Compound & Functional & Remark & Result \\
\hline
orthorhombic NiSi(001) on top of rhombohedral CdCl$_2$(0001) & r2SCAN+rVV10 with HSE06 band edges & this method failed a lab check: a barrier's change between two metals on one substrate & Schottky barrier Φ$_n$ 0.602 eV; Schottky barrier Φ$_p$ 4.26 eV \\
MAX-phase Zr$_2$InN(0001) on top of rhombohedral B$_6$P(0001) & r2SCAN+rVV10 with HSE06 band edges & this method failed a lab check: a barrier's change between two metals on one substrate & Schottky barrier Φ$_n$ 1.04 eV; Schottky barrier Φ$_p$ 2.17 eV \\
cubic TaN(100) on top of trigonal Si$_3$N$_4$(10$\bar{1}$0) & r2SCAN+rVV10 with HSE06 band edges & this method failed a lab check: a barrier's change between two metals on one substrate & Schottky barrier Φ$_n$ 3.56 eV; Schottky barrier Φ$_p$ 2.58 eV \\
α-Tl(0001) on top of hexagonal BN(0001) & r2SCAN+rVV10 with HSE06 band edges & this method failed a lab check: a barrier's change between two metals on one substrate & Schottky barrier Φ$_n$ 2.18 eV; Schottky barrier Φ$_p$ 3.34 eV \\
Pt(001) deposited on orthorhombic perovskite-structured CaSnO$_3$(001) & r2SCAN+rVV10 with HSE06 band edges & - & Schottky barrier Φ$_n$ 1.48 eV \\
cubic Fe(110) on top of monoclinic La$_2$SiO$_5$(100) & r2SCAN+rVV10 with HSE06 band edges & this method failed a lab check: a barrier's change between two metals on one substrate & Schottky barrier Φ$_n$ 2.11 eV; Schottky barrier Φ$_p$ 4.13 eV \\
NbSi2 on AlGaAs2(110) & r2SCAN with HSE06 band edges & this method failed a lab check: a barrier's change between two contacts on one III–V crystal; this method failed a lab check: a barrier's change between two nitrides or other such compounds on Si or Ge & Schottky barrier Φ$_n$ 0.910 eV; Schottky barrier Φ$_p$ 0.829 eV \\
cubic SrMg(100) on top of cubic SrS(100), lattice match 2 & r2SCAN+rVV10 with HSE06 band edges & this method failed a lab check: a barrier's change between two metals on one substrate & Schottky barrier Φ$_n$ 0.377 eV; Schottky barrier Φ$_p$ 3.04 eV \\
tetragonal TiH$_2$(101) on top of orthorhombic MgSiN$_2$(010) & r2SCAN+rVV10 with HSE06 band edges & this method failed a lab check: a barrier's change between two metals on one substrate & Schottky barrier Φ$_n$ 2.72 eV; Schottky barrier Φ$_p$ 2.87 eV \\
Fm-3m Co2FeAl(110) on Pm-3m SrTiO3(110) & r2SCAN+rVV10 with HSE06 band edges & this method failed a lab check: a barrier's change between two metals on one substrate & Schottky barrier Φ$_n$ 0.197 eV; Schottky barrier Φ$_p$ 3.14 eV \\
Ti$_2$AlN in contact with ZnTe(001) & r2SCAN with HSE06 band edges & this method failed a lab check: a barrier's change between two contacts on one III–V crystal; this method failed a lab check: a barrier's change between two nitrides or other such compounds on Si or Ge & Schottky barrier Φ$_n$ 1.24 eV; Schottky barrier Φ$_p$ 0.717 eV \\
tetragonal MoO$_2$(100) on top of cubic SrTiO$_3$(100) & r2SCAN+rVV10 with HSE06 band edges & this method failed a lab check: a barrier's change between two metals on one substrate & Schottky barrier Φ$_n$ 1.20 eV; Schottky barrier Φ$_p$ 2.13 eV \\
P63/mmc V2AlC(0001) on P4/nmm AgLaOS(001) & r2SCAN+rVV10 with HSE06 band edges & this method failed a lab check: a barrier's change between two metals on one substrate & Schottky barrier Φ$_n$ 1.64 eV; Schottky barrier Φ$_p$ 0.752 eV \\
ML GaSe/HfN(100) interface & r2SCAN+rVV10 with HSE06 band edges & the sheet didn't stay whole; this method failed a lab check: a barrier's change between two contacts, against spectra & Schottky barrier Φ$_n$ 0.911 eV; Schottky barrier Φ$_p$ 2.08 eV \\
Fm-3m ThP(100) on Fd-3m Si(100) & r2SCAN+rVV10 with HSE06 band edges & this method failed a lab check: a barrier's change between two metals on one substrate & Schottky barrier Φ$_n$ 0.476 eV; Schottky barrier Φ$_p$ 0.639 eV \\
P63/mmc Zr3Al3C5(0001) on F-43m BAs(111)A, fit 2 & r2SCAN+rVV10 with HSE06 band edges & this method failed a lab check: a barrier's change between two metals on one substrate & Schottky barrier Φ$_n$ 1.50 eV; Schottky barrier Φ$_p$ 0.258 eV \\